Calculated properties

| compound | space group | system | method | remark | result |
|---|---|---|---|---|---|
| m-hafnia | - | Nb_{Hf}, global-minimum configuration found for each charge state | DD-r2SCAN | the supercell may bias an open shell's anisotropy; not checked against measurements | minimum principal component of the elastic dipole tensor for q = 0 (positive = expansive) -4.1 eV; P_2 (q = 0), elastic dipole tensor eigenvalue with P_1 ≤ P_2 ≤ P_3 (positive for expansion) -1.6 eV; elastic dipole tensor, max. principal value (q = 0, > 0 for expansion) 0.0 eV |
| 3C-silicon carbide | No. 216 | (Al_{Si} + O_{C}) complex, global-minimum configuration found for each charge state | DD-r2SCAN | not checked against measurements | min eig(P_ij), elastic dipole tensor, q = +1, E_F − E_VBM = 0 (positive for expansion) 0.9 eV; elastic dipole P_mid (intermediate eigenvalue, positive for outward expansion of the crystal), charge +1, E_F = VBM 1.5 eV; largest principal value of the elastic dipole tensor in charge state +1 with the Fermi level at the VBM (positive for lattice expansion) 1.5 eV |
| α-quartz silicon dioxide | No. 154 | Au_{Si}, global-minimum configuration found for each charge state | HSEsol | the supercell may bias an open shell's anisotropy; not checked against measurements | min eig(P_ij), elastic dipole tensor, q = +1, E_F − E_VBM = 0 (positive for expansion) -2.8 eV; elastic dipole P_mid (intermediate eigenvalue, positive for outward expansion of the crystal), charge +1, E_F = VBM 3.0 eV; largest principal value of the elastic dipole tensor in charge state +1 with the Fermi level at the VBM (positive for lattice expansion) 12.1 eV |
| rutile germania | - | Fe_{Ge}, global-minimum configuration found for each charge state | DD-r2SCAN | the supercell may bias an open shell's anisotropy; not checked against measurements | minimum principal component of the elastic dipole tensor for q = 0 (positive = expansive) -3.1 eV; P_2 (q = 0), elastic dipole tensor eigenvalue with P_1 ≤ P_2 ≤ P_3 (positive for expansion) -2.5 eV; elastic dipole tensor, max. principal value (q = 0, > 0 for expansion) -0.9 eV |
| cubic boron arsenide | No. 216 | (As_{B} + As_{B}) complex, global-minimum configuration found for each charge state | r2SCAN | not checked against measurements | minimum principal component of the elastic dipole tensor for q = 0 (positive = expansive) 19.1 eV; P_2 (q = 0), elastic dipole tensor eigenvalue with P_1 ≤ P_2 ≤ P_3 (positive for expansion) 31.9 eV; elastic dipole tensor, max. principal value (q = 0, > 0 for expansion) 39.8 eV |
| monoclinic zirconium dioxide | - | (C_{O} + Si_{Zr}) complex, global-minimum configuration found for each charge state | r2SCAN | not checked against measurements | min eig(P_ij), elastic dipole tensor, q = +2, E_F − E_VBM = 0 (positive for expansion) -8.9 eV; elastic dipole P_mid (intermediate eigenvalue, positive for outward expansion of the crystal), charge +2, E_F = VBM -3.9 eV; largest principal value of the elastic dipole tensor in charge state +2 with the Fermi level at the VBM (positive for lattice expansion) 3.8 eV |
| diamond cubic silicon | No. 227 | (Au_{Si} + C_{Si}) complex, global-minimum configuration found for each charge state | r2SCAN | - | min eig(P_ij), elastic dipole tensor, q = +1, E_F − E_VBM = 0 (positive for expansion) -19.8 eV; elastic dipole P_mid (intermediate eigenvalue, positive for outward expansion of the crystal), charge +1, E_F = VBM -19.8 eV; largest principal value of the elastic dipole tensor in charge state +1 with the Fermi level at the VBM (positive for lattice expansion) 0.3 eV |
| wurtzite aluminum nitride | No. 186 | (C_{N} + Mg_{Al}) complex, global-minimum configuration found for each charge state | HSE06 | not checked against measurements | min eig(P_ij), elastic dipole tensor, q = -1, E_F − E_VBM = 0 (positive for expansion) 0.7 eV; elastic dipole P_mid (intermediate eigenvalue, positive for outward expansion of the crystal), charge -1, E_F = VBM 18.1 eV; largest principal value of the elastic dipole tensor in charge state -1 with the Fermi level at the VBM (positive for lattice expansion) 18.1 eV |
| theta-Al2O3 | C2/m | interstitial Fe, in the lowest form on its migration path | HSE06 | a rival form or path lies close; the supercell may bias an open shell's anisotropy; not checked against measurements | min eig(P_ij), elastic dipole tensor, q = +3, E_F − E_VBM = 0 (positive for expansion) 13.6 eV; elastic dipole P_mid (intermediate eigenvalue, positive for outward expansion of the crystal), charge +3, E_F = VBM 21.2 eV; largest principal value of the elastic dipole tensor in charge state +3 with the Fermi level at the VBM (positive for lattice expansion) 27.6 eV |
| rutile stannic oxide | No. 136 | Au_{i}, at the global minimum of its migration energy profile | HSE06 | not checked against measurements | min eig(P_ij), elastic dipole tensor, q = +3, E_F − E_VBM = 0 (positive for expansion) 12.3 eV; elastic dipole P_mid (intermediate eigenvalue, positive for outward expansion of the crystal), charge +3, E_F = VBM 20.8 eV; largest principal value of the elastic dipole tensor in charge state +3 with the Fermi level at the VBM (positive for lattice expansion) 30.5 eV |
| BN | F-43m | Si on B's site next to a vacancy of N, in its lowest form at each charge | HSE06 | not checked against measurements | minimum principal component of the elastic dipole tensor for q = 0 (positive = expansive) -13.1 eV; P_2 (q = 0), elastic dipole tensor eigenvalue with P_1 ≤ P_2 ≤ P_3 (positive for expansion) 18.4 eV; elastic dipole tensor, max. principal value (q = 0, > 0 for expansion) 18.4 eV |
| B1 magnesia | - | Sn_{i}, at the global minimum of its migration energy profile | r2SCAN | not checked against measurements | min eig(P_ij), elastic dipole tensor, q = +2, E_F − E_VBM = 0 (positive for expansion) 37.8 eV; elastic dipole P_mid (intermediate eigenvalue, positive for outward expansion of the crystal), charge +2, E_F = VBM 37.8 eV; largest principal value of the elastic dipole tensor in charge state +2 with the Fermi level at the VBM (positive for lattice expansion) 46.2 eV |